r2SCAN with spin–orbit coupling run on Hg2ZnS3 (P3m1), mobile electrons (remark: The undoped crystal's own electrons and holes change the coefficient by 10 μV/K or more up to 10¹⁸ per cm³ at 600 K and up to 10¹⁸ at 900 K, and the second set's often at heavier doping and lower temperature too. Those values hang on the gap, and on giving electrons and holes the same relaxation time. r2SCAN usually makes a gap too narrow. HSE06 gives these bands a gap of 0.97 eV) finished: S (600 K, doping 1e+18 cm⁻³) = -231 μV K⁻¹, S (600 K, doping 1e+19 cm⁻³) = -107 μV K⁻¹